DFT results

- Zn₂SnO₄ (P₄₁₂₂):Ce_Zn 12.5%, 3.1×10²¹ cm⁻³, neutral impurity under periodic boundary conditions, site surrounded by 4 O, cell held at the undoped r2SCAN lattice, without spin-orbit coupling: r2SCAN (remark: not checked against measurements) mean energy of the minority-spin Ce f level in the conduction band (above the valence band edge) 5.57 eV, bottom of the minority-spin Ce f level in the conduction band (above the valence band edge) 5.02 eV, top of the minority-spin Ce f level in the conduction band (above the valence band edge) 6.89 eV, filling of the minority-spin Ce f level in the conduction band 0.0 %, share on Ce of the minority-spin Ce f level in the conduction band 78 %